Simulation summary

[PET-OMat-S (machine-learned potential)] AlInGa2N2As2 [Pm]: G_VRH = 48.87 GPa, Young's modulus (Voigt–Reuss–Hill average) = 124.3 GPa, Γ-point frequency of the computational cell's topmost phonon branch = 552.4 1/cm, mixing energy relative to InGaNAs and AlGaNAs in the Pmc21 structure = 25.93 meV per atom, Poisson's ratio (Hill) = 0.272, calculated Vickers hardness (empirical relation) = 7.379 GPa
[PBEsol] Ba2GeSe4 [Ama2]: G_VRH = 12.57 GPa, Young's modulus (Voigt–Reuss–Hill average) = 32.84 GPa, Poisson's ratio (Hill) = 0.306, polycrystalline longitudinal sound velocity = 2.993 km/s, polycrystalline shear wave velocity = 1.583 km/s